Within G0W0 from r2SCAN, IrSn₂ (space group Fm3̄m) is found to have a G0W0 quasiparticle lifetime of electrons 2 eV above the Fermi level of 11.3 fs, a G0W0 electron inelastic scattering length at 2 eV of 8.1 nm, a G0W0 electron inelastic scattering length at 5 eV of 2.8 nm, a τ_h at 2 eV (G₀W₀) of 7.3 fs and an inelastic mean free path (IMFP) of 2 eV holes from G₀W₀ of 2.4 nm.
Within r2SCAN+U, AgMnO₅V (space group Pbam) is found to have a crystallographic density D_x of 5.45 g/cc and a signed distance to the hull of all other phases (positive above) of 62 meV atom⁻¹.
Within DFT-r2SCAN, CuGeMg₂NiP (space group Pmm2) (spin-orbit: if heavy) is found to have a minimum over directions of the phonon-limited resistivity ρ at 300 K (r2SCAN, with SOC correction if any) of 16.09 μΩ-cm, a ratio of worst-direction to best-direction resistivity in r2SCAN, after any SOC correction of 1.34, an electrical resistivity due to phonon scattering at 77 K in the Ziman approximation, using r2SCAN with any correction for spin-orbit interaction of 2.39 μΩ-cm, a r2SCAN phonon-limited temperature coefficient of resistivity α at 300 K with any correction for spin-orbit coupling of 0.376 % per K, an electron transport relaxation time τ_tr at 300 K (Drude model, r2SCAN, incl. any SOC correction) of 12.8 fs and an unscreened free-carrier plasma energy (r2SCAN meta-GGA, any SOC correction included) of 4.60 eV.
Within DFT-HSE06, O₄SnZr (space group P2/c) is found to have a calculated minimum direct energy gap of 5.42 eV.